| crystal | space group | system | functional | result | experimental value |
|---|---|---|---|---|---|
| Li2PbTe2 | P-3m1 | - | r²SCAN | average volume per atom 28 Å³/atom | - |
| ZnAlON | #29 | - | HSE | calculated direct gap E$_{g}$^dir 3.67 eV | - |
| TaGe | #198 | (1 0 0) face | r²SCAN | workfunction 4.2 eV | - |
| Al4SnTe4 | I-4 | - | r²SCAN | enthalpy of formation -0.4 eV per atom | - |
| Ga$_{15}$TiSn$_{7}$IrO$_{40}$ | #1 | - | r2SCANh | magnetic moment per atom 0.0 μB per atom | - |
| Ba$_{2}$Ca$_{2}$MgSi$_{2}$N$_{6}$ | #15 | - | r²SCAN | average volume per atom 15 Å³/atom | - |
| NaAg3Bi3AuCr16O56 | I4 | - | r²SCAN | decomposition energy (negative if stable) 15 meV per atom | - |
| magnesium telluride (MgTe) | #164 | element: Te | r2SCAN+rVV10 | formation energy of a surface Te vacancy 3.70 eV | - |
| BaPdO$_{2}$ | #63 | - | r²SCAN | mass density 6.02 g/cc; decomposition energy (negative if stable) 21 meV per atom; cohesive energy (E$_{coh}$) 4.76 eV per atom | - |
| Mn7Ni8Al5 | R3m | - | r²SCAN | mass density 6.66 g/cc; decomposition energy (negative if stable) 23 meV per atom; cohesive energy (E$_{coh}$) 4.31 eV per atom; total DOS at the Fermi energy 0.64 per eV per atom | - |
| Ca$_{4}$Cd$_{5}$O$_{8}$(OH)F | #164 | - | HSE06+D3 | calculated E$_{gap}$ 2.6 eV | - |
| β-iron(II) molybdate | - | - | r2SCAN+U+rVV10 | enthalpy of formation -1.8 eV per atom | formation enthalpy -1060.2 kJ/mol (monoclinic, 298 K) |